When a S atom occupying an O lattice site complexed with a Sn atom occupying a Hf lattice site in monoclinic HfO₂ (charge -1, spin 1/2, on the O site with 3 Hf at a mean 2.08 Å, about C1 symmetry, nucleus: O with 2 Hf at 2.01 to 2.09 Å and 1 Sn at 2.04 Å, 2.04 Å from the atom with the most spin) is calculated with r2SCAN on HSE06 geometries (remark: this charge is never the stable one), the quadrupole coupling eQVzz/h of ¹⁷O is -1.93 MHz and the net spin on the atom (in its Voronoi cell) is 0.039 electrons.
We ran r2SCAN on HSE06 geometries on C on Al's site next to Ca on Al's site in alpha-Al2O3 (R-3c) (charge -3, spin 1/2, about C1 symmetry, nucleus: O with 1 C at 1.46 Å and 3 Al at 1.88 to 2.07 Å, 1.46 Å from the atom with the most spin) and found that its quadrupole coupling eQVzz/h of ¹⁷O is -6.20 MHz and its net spin on the atom (in its Voronoi cell) is 0.053 electrons.